Simulation summary

Task: estimate the transition-state theory on r2SCAN+rVV10 result for (cyclopentadienyl)tris(dimethylamido)hafnium adsorbed on a full inhibitor layer of 1,2,4-triazole (bound by triazole → C2H3N3*; 3.8 per nm²), less one molecule per cell, on clean Ru(0001) surface (1.57 nm² surface unit cell) (remark: not checked against measurements; with estimated vibrations).
Answer: activation energy of non-dissociative desorption at 250 °C (Arrhenius) 1.23 eV, log10 of the attempt frequency for molecular desorption in s⁻¹ at 250 °C 19.1, log10 of the rate constant for non-dissociative desorption in s⁻¹ at 150 °C 4.5, log10 of the rate constant for non-dissociative desorption in s⁻¹ at 250 °C 7.3 and log10 of the rate constant for non-dissociative desorption in s⁻¹ at 350 °C 9.2

Q: What does transition-state theory on rev-vdW-DF2//r2SCAN+rVV10 give for tetrakis(dimethylamido)hafnium adsorbed on a full inhibitor layer of dichlorodimethylsilane (bound by SiMe2Cl2 + H* → SiC2H6Cl* + HCl; 2.6 per nm²), less one molecule per cell, on amorphous Si3N4 with surface densities of 4.3 NH2 and 4.3 NH per nm² (1.16 nm² surface unit cell) (remark: not checked against measurements; one patch of a glass that a learned potential made; the slab has a lower form; with estimated vibrations)?
A: The activation energy of non-dissociative desorption at 250 °C (Arrhenius) is 0.66 eV, the log10 of the rate constant for non-dissociative desorption in s⁻¹ at 150 °C is 11.2 and the log10 of the rate constant for non-dissociative desorption in s⁻¹ at 250 °C is 12.8.

Task: estimate the transition-state theory on HSE06-D3(BJ)//r2SCAN+rVV10 result for MoO2Br2 adsorbed on amorphous Al2O3 with 7.2 OH/nm² (1.11 nm² surface unit cell) (remark: not checked against measurements; includes a surface proton's move; one patch of a glass that a learned potential made; the slab has a lower form).
Answer: activation energy of non-dissociative desorption at 250 °C (Arrhenius) 1.79 eV, log10 of the rate constant for non-dissociative desorption in s⁻¹ at 150 °C -3.0, log10 of the rate constant for non-dissociative desorption in s⁻¹ at 250 °C 1.1, log10 of the rate constant for non-dissociative desorption in s⁻¹ at 350 °C 3.8 and log10 of the rate constant for non-dissociative desorption in s⁻¹ at 450 °C 5.8

Task: estimate the transition-state theory on r2SCAN+rVV10 result for MoCl5 adsorbed on TiN(111) capped with a complete NH layer in place of the next N layer (0.93 nm² surface unit cell) (remark: not checked against measurements; crowded by its periodic images; the adsorbed molecule is an ion).
Answer: activation energy of non-dissociative desorption at 250 °C (Arrhenius) 2.35 eV, log10 of the attempt frequency for molecular desorption in s⁻¹ at 250 °C 16.8, log10 of the rate constant for non-dissociative desorption in s⁻¹ at 150 °C -11.2, log10 of the rate constant for non-dissociative desorption in s⁻¹ at 250 °C -5.8, log10 of the rate constant for non-dissociative desorption in s⁻¹ at 350 °C -2.2 and log10 of the rate constant for non-dissociative desorption in s⁻¹ at 450 °C 0.4

Q: What does transition-state theory on optB88-vdW//r2SCAN+rVV10 give for H2 adsorbed on methylated amorphous SiO2 (a model of SiOCH), with 2.8 Si-CH3 and 1.4 OH per nm², carrying the product of Ru(chd)(CO)3 → Ru(chd)(CO)2* + CO (1.45 nm² surface unit cell) (remark: not checked against measurements; one patch of a glass that a learned potential made; the slab may have a lower form)?
A: The activation energy of non-dissociative desorption at 250 °C (Arrhenius) is 0.03 eV, the log10 of the rate constant for non-dissociative desorption in s⁻¹ at 150 °C is 11.8, the log10 of the rate constant for non-dissociative desorption in s⁻¹ at 250 °C is 11.9, the log10 of the rate constant for non-dissociative desorption in s⁻¹ at 350 °C is 11.9 and the log10 of the rate constant for non-dissociative desorption in s⁻¹ at 450 °C is 11.9.

Task: estimate the transition-state theory on rev-vdW-DF2//r2SCAN+rVV10 result for HfCl4 adsorbed on a full inhibitor layer of acetic acid (bound by AcOH → C2H3O* + O* + ½ H2; 3.9 per nm²), less one molecule per cell, on bare Mo(110) (1.54 nm² cell) (remark: not checked against measurements; with estimated vibrations).
Answer: activation energy of non-dissociative desorption at 250 °C (Arrhenius) 2.09 eV, log10 of the rate constant for non-dissociative desorption in s⁻¹ at 150 °C -7.8, log10 of the rate constant for non-dissociative desorption in s⁻¹ at 250 °C -3.0 and log10 of the rate constant for non-dissociative desorption in s⁻¹ at 350 °C 0.2

Task: estimate the transition-state theory on r2SCAN+rVV10 result for dichlorobis(cyclopentadienyl)hafnium adsorbed on a full inhibitor layer of (dimethylamino)trimethylsilane (bound by SiMe3(NMe2) → SiC5H14N* + ½ H2; 2.0 per nm²), less one molecule per cell, on clean W(110) surface (1.48 nm² surface unit cell) (remark: not checked against measurements; with estimated vibrations).
Answer: activation energy of non-dissociative desorption at 250 °C (Arrhenius) 1.92 eV, log10 of the attempt frequency for molecular desorption in s⁻¹ at 250 °C 18.8, log10 of the rate constant for non-dissociative desorption in s⁻¹ at 150 °C -4.1, log10 of the rate constant for non-dissociative desorption in s⁻¹ at 250 °C 0.3 and log10 of the rate constant for non-dissociative desorption in s⁻¹ at 350 °C 3.2

Task: estimate the transition-state theory on optB88-vdW//r2SCAN+rVV10 result for (cyclopentadienyl)tris(dimethylamido)hafnium adsorbed on amorphous HfO2 with 6.7 OH per nm² (1.19 nm² cell) (remark: not checked against measurements; includes a rearrangement of the surface; one patch of a glass that a learned potential made).
Answer: activation energy of non-dissociative desorption at 250 °C (Arrhenius) 1.66 eV, log10 of the rate constant for non-dissociative desorption in s⁻¹ at 150 °C 3.8, log10 of the rate constant for non-dissociative desorption in s⁻¹ at 250 °C 7.6, log10 of the rate constant for non-dissociative desorption in s⁻¹ at 350 °C 10.1 and log10 of the rate constant for non-dissociative desorption in s⁻¹ at 450 °C 12.0

Task: estimate the transition-state theory on r2SCAN+rVV10 result for RuO4 adsorbed on a full inhibitor layer of butylamine (bound by BuNH2 → C4H10N* + ½ H2; 6.1 per nm²) on clean Cu(111) surface (1.48 nm² surface unit cell) (remark: not checked against measurements; it binds more strongly between the inhibitors; the adsorbed precursor is ionized, so this holds only at about one per cell; with estimated vibrations).
Answer: activation energy of non-dissociative desorption at 250 °C (Arrhenius) 0.74 eV, log10 of the attempt frequency for molecular desorption in s⁻¹ at 250 °C 15.4, log10 of the rate constant for non-dissociative desorption in s⁻¹ at 150 °C 6.6, log10 of the rate constant for non-dissociative desorption in s⁻¹ at 250 °C 8.3 and log10 of the rate constant for non-dissociative desorption in s⁻¹ at 350 °C 9.4